Calculated properties

Q: What does PBEsol+DMFT give for Co2CuAl3 (110) in P4/mmm (4.0 Å thick)?
A: The maximum dynamically screened moment of a d shell in the paramagnetic state is 0.588 μB, the largest instantaneous d-shell magnetic moment is 1.433 μB and the QP mass enhancement is 1.982.

Q: What does PBEsol+DMFT give for Ni8P (101) in I4/mmm (9.4 Å thick)?
A: The maximum dynamically screened moment of a d shell in the paramagnetic state is 0.395 μB, the largest instantaneous d-shell magnetic moment is 1.029 μB and the QP mass enhancement is 2.114.

Q: What does PBEsol+DMFT give for the (11-20) surface of TlNiGaF6 in P312 (7.8 Å film)?
A: The maximum dynamically screened moment of a d shell in the paramagnetic state is 1.936 μB and the largest instantaneous d-shell magnetic moment is 1.952 μB.

Task: estimate the PBEsol+DMFT result for substitutional ruthenium on the silver site (RuAg) in 3R-AgInO2 (1 out of 7).
Answer: maximum dynamically screened moment of a d shell in the paramagnetic state 3.023 μB and largest instantaneous d-shell magnetic moment 3.148 μB

Task: estimate the PBEsol+DMFT result for o-ErMnO3.
Answer: maximum dynamically screened moment of a d shell in the paramagnetic state 3.778 μB and largest instantaneous d-shell magnetic moment 3.920 μB

Q: What does PBEsol+DMFT give for PbRu2O6 (11-20) in P-31m (10.5 Å thick)?
A: The maximum dynamically screened moment of a d shell in the paramagnetic state is 0.746 μB, the largest instantaneous d-shell magnetic moment is 1.756 μB and the QP mass enhancement is 1.676.

Task: estimate the PBEsol+DMFT result for ordered Zr0.5Ti0.5I2.5Br0.5 in Cm.
Answer: maximum dynamically screened moment of a d shell in the paramagnetic state 1.546 μB and largest instantaneous d-shell magnetic moment 1.923 μB

Task: estimate the PBEsol+DMFT result for Nb5V2CN6 in P3m1.
Answer: maximum dynamically screened moment of a d shell in the paramagnetic state 0.099 μB and largest instantaneous d-shell magnetic moment 1.691 μB

Task: estimate the PBEsol+DMFT result for substitutional copper on the nickel site (CuNi) in CoNi2Al4 in R-3m (1 out of 8).
Answer: maximum dynamically screened moment of a d shell in the paramagnetic state 0.119 μB and largest instantaneous d-shell magnetic moment 1.329 μB

Q: What does PBEsol+DMFT give for substitutional platinum on the manganese site (PtMn) in MnAl in Pm-3m (12.5% Pt-doped)?
A: The maximum dynamically screened moment of a d shell in the paramagnetic state is 2.653 μB and the largest instantaneous d-shell magnetic moment is 3.008 μB.

Task: estimate the PBEsol+DMFT result for Sr2NiPt3SiGe3 in P-4m2.
Answer: maximum dynamically screened moment of a d shell in the paramagnetic state 0.129 μB, largest instantaneous d-shell magnetic moment 1.002 μB and QP mass enhancement 1.112

Q: What does PBEsol+DMFT give for PdPtGe in I-4m2?
A: The maximum dynamically screened moment of a d shell in the paramagnetic state is 0.006 μB and the largest instantaneous d-shell magnetic moment is 0.755 μB.

Task: estimate the PBEsol+DMFT result for Rb2NaVF6 in Fm-3m.
Answer: maximum dynamically screened moment of a d shell in the paramagnetic state 1.959 μB and largest instantaneous d-shell magnetic moment 2.079 μB

Task: estimate the PBEsol+DMFT result for BaCrNiAs2 in I-4m2.
Answer: maximum dynamically screened moment of a d shell in the paramagnetic state 1.789 μB and largest instantaneous d-shell magnetic moment 2.670 μB

Task: estimate the PBEsol+DMFT result for substitutional antimony on the iron site (SbFe) in Cu3FeS4 in I-42m (1 out of 4).
Answer: maximum dynamically screened moment of a d shell in the paramagnetic state 2.161 μB and largest instantaneous d-shell magnetic moment 2.633 μB

Q: What does PBEsol+DMFT give for TiAgIn (100) in C2/m (14.3 Å thick)?
A: The maximum dynamically screened moment of a d shell in the paramagnetic state is 0.846 μB, the largest instantaneous d-shell magnetic moment is 1.820 μB and the QP mass enhancement is 1.694.

Task: estimate the PBEsol+DMFT result for a neutral C vacancy (site 5 of 5) in Zr3TiMoC5 in Cm (30-atom cell).
Answer: maximum dynamically screened moment of a d shell in the paramagnetic state 0.086 μB and largest instantaneous d-shell magnetic moment 1.722 μB

Q: What does PBEsol+DMFT give for Ni7Sn in Fm-3m?
A: The maximum dynamically screened moment of a d shell in the paramagnetic state is 0.302 μB and the largest instantaneous d-shell magnetic moment is 1.052 μB.

Task: estimate the PBEsol+DMFT result for substitutional silicon on the antimony site (SiSb) (site 1 of 3) in Sr2Ni3AuSb4 in C222 (1 out of 12).
Answer: maximum dynamically screened moment of a d shell in the paramagnetic state 0.229 μB and largest instantaneous d-shell magnetic moment 0.977 μB

Q: What does PBEsol+DMFT give for substitutional molybdenum on the vanadium site (Mo_V) in NiVO4 in Imma (1 out of 6)?
A: The maximum dynamically screened moment of a d shell in the paramagnetic state is 1.508 μB and the largest instantaneous d-shell magnetic moment is 1.676 μB.

Q: What does PBEsol+DMFT give for 1T-PdSe2?
A: The maximum dynamically screened moment of a d shell in the paramagnetic state is 0.030 μB, the largest instantaneous d-shell magnetic moment is 0.952 μB and the QP mass enhancement is 1.034.

Task: estimate the PBEsol+DMFT result for the (100) surface of Hf2CoSn in P21/m (5.4 Å film).
Answer: maximum dynamically screened moment of a d shell in the paramagnetic state 0.076 μB, largest instantaneous d-shell magnetic moment 1.423 μB and QP mass enhancement 1.052

Task: estimate the PBEsol+DMFT result for a neutral missing silicon atom (VSi) (5-fold site) in BaFeSi3 in I4mm (calculated in a cell of 25 atoms).
Answer: maximum dynamically screened moment of a d shell in the paramagnetic state 1.862 μB and largest instantaneous d-shell magnetic moment 2.193 μB

Task: estimate the PBEsol+DMFT result for substitutional manganese on the copper site (MnCu) in Cu2ZnGaTe4 in I-42m (1 out of 8).
Answer: maximum dynamically screened moment of a d shell in the paramagnetic state 4.255 μB and largest instantaneous d-shell magnetic moment 4.310 μB

Q: What does PBEsol+DMFT give for Mn substituting for Co (site 1 of 2) in C14 TaCo2 in P63/mmc (1 in 24)?
A: The maximum dynamically screened moment of a d shell in the paramagnetic state is 1.425 μB and the largest instantaneous d-shell magnetic moment is 2.438 μB.

Task: estimate the PBEsol+DMFT result for Fe2CoNi3 in P-3m1.
Answer: maximum dynamically screened moment of a d shell in the paramagnetic state 1.779 μB, largest instantaneous d-shell magnetic moment 2.365 μB and QP mass enhancement 2.910

Q: What does PBEsol+DMFT give for ScTiO in P4/nmm?
A: The maximum dynamically screened moment of a d shell in the paramagnetic state is 0.219 μB and the largest instantaneous d-shell magnetic moment is 1.648 μB.

Q: What does PBEsol+DMFT give for Cr substituting for Al in V3Al in Pm-3n (1 in 8)?
A: The maximum dynamically screened moment of a d shell in the paramagnetic state is 0.449 μB and the largest instantaneous d-shell magnetic moment is 2.063 μB.

Q: What does PBEsol+DMFT give for InMnF3 (100) in C2/m (21.6 Å thick) (remark: not the ground state)?
A: The maximum dynamically screened moment of a d shell in the paramagnetic state is 4.917 μB and the largest instantaneous d-shell magnetic moment is 4.925 μB.

Q: What does PBEsol+DMFT give for Pt5Ni in Pm?
A: The maximum dynamically screened moment of a d shell in the paramagnetic state is 0.544 μB, the largest instantaneous d-shell magnetic moment is 1.061 μB and the QP mass enhancement is 1.339.

Q: What does PBEsol+DMFT give for substitutional zinc on the cobalt site (ZnCo) in SrCo2PAs in I4mm (1 out of 10)?
A: The maximum dynamically screened moment of a d shell in the paramagnetic state is 0.316 μB and the largest instantaneous d-shell magnetic moment is 1.417 μB.

Task: estimate the PBEsol+DMFT result for a thin (100)-oriented layer of YFe4Ge2 (~7 Å thick).
Answer: maximum dynamically screened moment of a d shell in the paramagnetic state 1.788 μB and largest instantaneous d-shell magnetic moment 2.351 μB